{"formula": "orthorhombic Mg3SSeTe", "sg": "Imm2", "xc": "PET-OMat-S (machine-learned potential)", "bulk elastic modulus [GPa]": 44}